formula & symmetry & theory & ε′(633 nm) & imaginary relative permittivity (2nk) at 633 nm \\
\hline
AlCaZn3 & I4mm & DFT (r2SCAN) & -8.6 & 12 \\
MoNb4Ru3 & Pmmm & DFT (r2SCAN) & 12 & 41 \\
MgIrAl & P-62m & DFT (r2SCAN) & -3.6 & 23 \\
SnTi2Zn & I4/mmm & DFT (r2SCAN) & 3.0 & 18 \\